Simulation summary

Calculations on an O atom (bonded to 1 In, 1 Ga and 2 Zn; 1.98 Å from the defect) at an O vacancy (charge +2; the missing O was bonded to 2 In and 2 Zn; nearest metals Zn at 1.8 Å, Zn at 2.0 Å, In at 2.4 Å, In at 2.4 Å and Ga at 3.1 Å) in non-crystalline In–Ga–Zn oxide with [In]:[Ga]:[Zn] = 5:1:3 with r2SCAN (remark: such values missed their lab check; a learned potential made the glass; includes a lasting rearrangement of the glass) yield a ¹⁷O quadrupole coupling C_Q (eQV_zz/h) of -2.00 MHz and an asymmetry parameter η of the electric field gradient tensor of 0.48. With r2SCAN, we obtain for an O atom (bonded to 1 In and 2 Ga; 3.82 Å from the defect) at interstitial H (charge +1; as a hydroxyl; nearest metals Ga at 2.5 Å, In at 2.6 Å, Ga at 2.6 Å, In at 2.6 Å and Ga at 2.7 Å) in amorphous InGaO_x (In/Ga = 1/5) (remark: not checked against measurements; a learned potential made the glass; without the cell's charged background, about 0.2 eV higher per unit of positive charge; with the core hole its sign may differ) an initial-state O 1s core-level binding energy shift relative to the O average in the defect-free film of -0.06 eV and a ΔE_B(O 1s, initial state) with respect to the same site in the defect-free cell of 0.03 eV. Calculations on the reaction Ru(EtCp)(dmpd)* → Ru(CH3C(CH2)CHC(CH2)CH2)(EtCp)* + H* on Ru(10-15) precovered with 1.2 dmpd per nm² (1.69 nm² cell, dmpd: 2,4-dimethylpentadienyl) with harmonic transition-state theory on optB88-vdW//rev-vdW-DF2 (remark: the same calculation in rev-vdW-DF2 missed its lab check on clean surfaces' barriers; may be too fast, as any rise to the separated fragments isn't counted) yield a decadic logarithm of the forward rate coefficient in s⁻¹ at 200 °C of 5.7, a decadic logarithm of the forward rate coefficient in s⁻¹ at 300 °C of 6.9 and a decadic logarithm of the forward rate coefficient in s⁻¹ at 400 °C of 7.7. With r2SCAN+rVV10+SOC, we obtain for 2C_Se (adjacent sites, opposite Se planes) in freestanding 1L 2H-WSe2 (remark: such values missed their lab check) a (0/-) defect level above the top of the valence band of 0.49 eV, a (0/-) defect level below the bottom of the conduction band of 0.92 eV, a Fermi-level position of the 0/-1 charge-state transition, with the vacuum level as zero of -4.60 eV, a (-/2-) defect level above the top of the valence band of 1.46 eV, a (-/2-) defect level below the bottom of the conduction band of -0.05 eV and a Fermi-level position of the -1/-2 charge-state transition, with the vacuum level as zero of -3.63 eV. With HISS + transition-state theory with a kT/h prefactor, we obtain for oxygen vacancy near the a-Hf0.5Zr0.5O2/a-SiO2 interface (1.9 Å into the amorphous Hf0.5Zr0.5O2 from interface 1, total charge +1, reaction: H in the O vacancy → the vacancy + H on a nearby anion) (remark: one path at one site in one model; the products have a lower arrangement; not checked against measurements) a log10 of the backward rate constant in s⁻¹, including ZPE correction, at 125 °C of 7.9 and a log10 of the backward rate constant in s⁻¹, including ZPE correction, at 400 °C of 10.2. With r2SCAN, we obtain for a single O atom inserted into amorphous Ti38B25N37 (averaged over structural models) (remark: not checked against measurements; a cell of the glass isn't fully settled; the settled glass's own saddles weren't calculated, which makes the barrier unsure; a most stable site has a host atom moved to another place, and a lower one may have been missed; a site's energy may be too low, if the glass itself settled; a learned potential made the glass) a zero-point vibrational correction to E_a for diffusion of -0.01 eV. With LDA, we obtain for an anti-aligned CdCl2-on-SnSe2 bilayer under in-plane interlayer translation from the AbC AcB to the AbC BaC registry (sites labeled bottom to top, uppercase for anions and lowercase for cations, strained to the same lattice parameter) (remark: not checked against measurements) a peak shear stress τ_max, sliding from the AbC AcB stacking of 256 MPa. Calculations on P on Si's site next to a vacancy of Si in zinc-blende SiGe (space group F-43m) (an ordered alloy, net spin 1 μB at charge 0 and 2 μB at charge -1) with r2SCAN (remark: the spin is unsure; the same atoms are lower as another defect; from an extrapolated curve; such barriers missed their lab check, and real ones can be far lower) yield an electron capture barrier E_b (classical, CCD, initial charge state q = 0) of 0.46 eV and a classical activation energy for hole capture at charge -1, from the CC diagram of 0.58 eV.